First-principles data

Calculations on AuCu3-type In3Sc [Pm-3m, #221] (-1.2% uniaxial strain along [111]) with GGA-PBE (remark: doubtful) yield a density of electronic states g(E) within roughly 0.2 eV on either side of the Fermi level of 0.507 states/eV per atom and an average vF of 5.718 10⁵ m/s.
With r²SCAN, we obtain for rhombohedral Si2CSn [R3m, #160] (at 8 GPa) a density of electronic states g(E) within roughly 0.2 eV on either side of the Fermi level of 0.227 states/eV per atom and an average vF of 11.24 10⁵ m/s.
With GGA-PBEsol, we obtain for tetragonal CuNi6Co [P4/mmm, #123] a density of electronic states g(E) within roughly 0.2 eV on either side of the Fermi level of 1.171 states/eV per atom, a spin polarization near the Fermi level of -71.81 % and a maximum site-projected spin moment of 1.828 μ_B.
With GGA-PBEsol, we obtain for Heusler Ni2MnGe [Fm-3m, #225] (-3% uniaxial strain along [001]) a density of electronic states g(E) within roughly 0.2 eV on either side of the Fermi level of 0.671 states/eV per atom, an average vF of 3.935 10⁵ m/s, a spin polarization near the Fermi level of -25.87 %, a maximum site-projected spin moment of 3.235 μ_B, a strain energy of 0.242 meV/atom and a uniaxial stress σ (positive in tension) of -0.357 GPa.
Calculations on rhombohedral ordered Hf0.5Zr0.5C [R-3m, #166] with GGA-PBEsol yield a density of electronic states g(E) within roughly 0.2 eV on either side of the Fermi level of 0.151 states/eV per atom and an average vF of 5.916 10⁵ m/s.
Calculations on monoclinic PdPtGeSi [P2_1/m, #11] (on the lattice of PtNiGeSi) with LDA yield a density of electronic states g(E) within roughly 0.2 eV on either side of the Fermi level of 0.262 states/eV per atom.
With GGA-PBEsol, we obtain for SrFe2ZrO6 [P4/mmm] (at 4 GPa) a density of electronic states g(E) within roughly 0.2 eV on either side of the Fermi level of 0.522 states/eV per atom, a spin polarization near the Fermi level of -51.37 % and a maximum site-projected spin moment of 1.779 μ_B.
Calculations on germanium-I with GFN1-xTB (tight binding) yield a density of electronic states g(E) within roughly 0.2 eV on either side of the Fermi level of 0.022 states/eV per atom, a Hill shear modulus of 32.77 GPa, a polycrystalline Young's modulus (Hill) of 84.94 GPa, a C11 of 103.9 GPa, a C12 of 52.23 GPa and a C44 of 38.42 GPa. Measurements on it find a shear modulus of 54.8 GPa, a Young's modulus of 128 GPa, a C11 of 128.5 GPa (300 K), a C12 of 48.3 GPa (single crystal, 298 K, adiabatic) and a C44 of 67.7 GPa (diamond structure, 298 K).